Calculated properties

The initial uptake of tricarbonyl(trimethylenemethane)ruthenium after the inhibitor (dimethylamino)trimethylsilane (100 Pa; a layer with a one-molecule gap in each cell wherever it stays) on bare Ru(0001) compared with β-Si$_3$N$_4$(0001) terminated by 6.0 OH and 6.0 NH groups per nm² (under 10 Pa of precursor) was studied in transition-state theory on r²SCAN+rVV10 (no better than guessing on published processes) (remark: this method missed its lab check on sticking probabilities; first steps on ideal surfaces, not a film's selectivity; the slab has a lower form; this approach missed its lab check on selectivity; uptake on Ru(0001) may be too high; uptake on hydroxylated Si3N4 is rough), where its log10 of the uptake rate on Ru(0001) over that on hydroxylated Si3N4 (150 °C) equals 14.2 and its log10 of the uptake rate on Ru(0001) over that on hydroxylated Si3N4 (250 °C) equals 13.4.